Simulation summary

Ba-doped antipolar orthorhombic Pbca HfO2 with 6.25% Ba on the cation sites and 3.12% charge-compensating O vacancies on the O sites, clamped to the polar phase's (001) plane at -2% biaxial strain, in its own lowest orientation, one quasi-random Hf30Ba2O62 cell | r2SCAN+rVV10 | average Bader charge of Ba: 1.53 e | average Bader charge of Hf: 2.72 e | average Bader charge of O: -1.36 e